Computed values

| Compound | Functional | Remark | E_diss at 0 K [eV] |
|---|---|---|---|
| gas-phase dissociation WCl5(SMe2)⁺ → WCl4(SMe2)⁺ + Cl | ωB97M-V//ωB97X-D3(BJ) | not checked against measurements; far from the other functionals | 1.96 |
| the gas-phase dissociation HfI2⁻ → HfI + I⁻ | ωB97M-V//ωB97X-D3(BJ) | not checked against measurements | 2.27 |
| TaOI⁺ → I⁺ + TaO in the gas phase | ωB97M-V//ωB97X-D3(BJ) | not checked against measurements; includes a large, rough spin-orbit shift | 5.32 |
| RhCl(CO)⁺ → Cl⁺ + Rh(CO) in the gas phase | ωB97M-V//ωB97X-D3(BJ) | not checked against measurements | 7.16 |
| gas-phase dissociation Hf(NH2)2(NMe2)⁺ → Hf(NH2)(NMe2) + NH2⁺ | ωB97M-V//ωB97X-D3(BJ) | not checked against measurements | 9.79 |
| bond cleavage in isolated Co(SiCl3)(CO)⁻ giving Co(CO) + SiCl3⁻ | ωB97M-V//ωB97X-D3(BJ) | not checked against measurements; spin-contaminated | 2.12 |
| the gas-phase dissociation Mg(O2CH)2⁺ (rearranged) → Mg(O2CH) + O2CH⁺ (rearranged) | ωB97M-V//ωB97X-D3(BJ) | not checked against measurements | 2.70 |
| gas-phase dissociation Nb(NEt2)2⁻ → Nb(NEt2)⁻ + NEt2 | ωB97M-V//ωB97X-D3(BJ) | not checked against measurements | 3.38 |